First-principles data

IrAg2Zn5 [#12], Pt-on-Ir substitution, site fraction 1/4
functional: N12
remark: doubtful: it includes the strain energy of another functional's geometry
energy of substitution: -0.53 eV